First-principles data

At the r²SCAN level, NbZn₁₆ (Cmcm) shows a computed band-gap energy of 0.00 eV.
According to r²SCAN, Na₂Cu₂USe₄ (C2/m) has a nearest-neighbour bond length d(Cu–Se) of 2.44 Å, a nearest-neighbour bond length d(U–Se) of 2.83 Å and a nearest-neighbour bond length d(Na–Se) of 3.01 Å.
According to r²SCAN+rVV10, BHSe (C2/m) has a computed E_g (direct) of 2.64 eV.
At the r²SCAN+rVV10 level, Tl2NpBr8 (C2/m) shows a computed band-gap energy of 0.00 eV.
At the r²SCAN shifted to the HSE06 gap level, Li3Y2NpSe6 (C2/m) shows a RI (long-wavelength limit) of 2.46, an electronic part of the relative permittivity (ε_el) of 6.07, a refractive index n (λ = 589 nm) of 2.77, a double refraction at long wavelengths of 0.193, an optical birefringence at 589 nm of 0.455 and a photon energy hν at the 1 per micron onset of direct absorption of 2.15 eV.
According to r²SCAN, CrNb₃S₆ (P6₃22) has an absolute value of the nuclear quadrupole coupling constant of sulfur of 6.11 MHz and a frequency of the uppermost S NQR line of 3.08 MHz.
At the r²SCAN level, Ba₂Zn₁₇ (R3̄m) shows a volume per atom of 17.5 Å^3/atom.
At the r²SCAN level, YSc2Ir3 (P4/mmm) shows an absorptive part of the interband relative permittivity at 3 eV of 7.2 and an absorptive part of the interband relative permittivity at 5 eV of 15.
At the r²SCAN level, TiNiPd₂Pt₂ (Pmc2₁) shows a plasma energy of 3.13 eV, an rms electron group velocity at E_F of 3.05 ×10⁵ m/s, a ρ_0 × λ of 18.9 ×10⁻¹⁶ Ω m², a minimum plasma frequency of 2.35 eV, a plasma frequency along the direction where it is highest of 3.93 eV and a ρ_0λ along the best axis of 13.7 ×10⁻¹⁶ Ω m².
At the r²SCAN level, ZrZn₅ (P6/mmm) shows an average imaginary part of the interband relative permittivity (800–2500 nm) of 31.
According to r²SCAN, Sr₂PtAuN (P4/mmm) has an average volume of strontium atoms by Bader partitioning of 18.4 Å3, an average volume of platinum atoms by Bader partitioning of 26.6 Å3, an average volume of gold atoms by Bader partitioning of 35.2 Å3 and an average volume of nitrogen atoms by Bader partitioning of 12.7 Å3.
According to r²SCAN+U, AgCoF₄ (C2/m) has a magnetic moment per atom of 0.00 μ_B/atom.
At the r²SCAN level, La₂Cr₂C₃ (C2/m) shows a ⟨μ_spin(Cr)⟩ including induced moments of 0.96 Bohr magnetons.
According to r²SCAN with spin–orbit coupling, ScH₂Br₃ (P6₃/mmc) has a VB spin splitting of 0.00 meV, a spin-splitting parameter α of the valence band of 0.00 eV Å, a conduction-band spin splitting Δ_c of 0.00 meV and a coefficient α of the linear-in-k spin splitting in the conduction band of 0.00 eV Å.
At the r²SCAN+rVV10 level, Ba2LaAlTe5 (Cmc21) shows an absolute value of the nuclear quadrupole coupling constant of aluminum of 5.10 MHz and a frequency of the uppermost Al NQR line of 1.52 MHz.
According to r²SCAN, Hf2MoZn (P4/mmm) has an absolute value of the nuclear quadrupole coupling constant of molybdenum of 4.38 MHz, a frequency of the uppermost Mo NQR line of 1.31 MHz, a V_zz at the Zn nucleus of -0.07 ×10²¹ V/m², an EFG asymmetry parameter η at the Zn site of 0.00, an absolute value of the nuclear quadrupole coupling constant of zinc of 0.219 MHz and a frequency of the uppermost Zn NQR line of 0.066 MHz.